SiI2(CH3)2_ads on molybdenum (110) was studied in detailed balance with unit sticking on r²SCAN+rVV10//rev-vdW-DF2 (remark: the same calculation in rev-vdW-DF2 missed its lab check on binding energies; some starts fell apart, so it may be short-lived), where its log10 of the desorption rate constant in s⁻¹ (200 °C) equals 0.0, its log10 of the desorption rate constant in s⁻¹ (300 °C) equals 2.8 and its log10 of the desorption rate constant in s⁻¹ (400 °C) equals 4.8.